crystal; space group; method; remark; mixing enthalpy with respect to Pm Nb3VS10 and Pm Ta3VS10 [meV/atom]
TaNb2VS10; #6; r2SCAN+D3(BJ)+SOC; doubtful: the cell and its end members may not have kept one structure; 0.203